Computed values

crystal & symmetry & method & remark & formation energy [eV/atom] \\
\hline
Ga4 Hg1 S1 Sb4 & R3m, #160 & WC & doubtful: it includes the strain energy of another functional's geometry & -0.18 \\
ZrMoTe4 & Pmmn & SCAN+rVV10 & - & -0.48 \\